Mg2Pd3Pt (No. 65), neutral Pd-site vacancy (VPd) (next to 4 Mg, 4 Pd and 4 Pt), 36-atom simulation cell, with respect to the elemental phases by MACE-MPA-0 (machine-learned potential) => defect formation energy 1.4 eV
Ca3Pt2Rh2Ge4 (Immm), neutral Pt-on-Rh antisite, 33-atom cell, from the pure elements by r2SCAN => defect formation energy 0.0 eV